- W2Ta3N5 (space group Amm2, No. 38), V_Ta (q = 0) (site 3 of 3), 50-atom cell, chemical potentials of the pure elements: HSE06 (remark: doubtful: it includes the strain energy of another functional's geometry) defect formation energy 0.74 eV
- Pd4Y3Mg (space group P4/mmm, No. 123), Pd_Mg (q = 0), 32-atom cell, chemical potentials of the pure elements: PBEsol defect formation energy 0.41 eV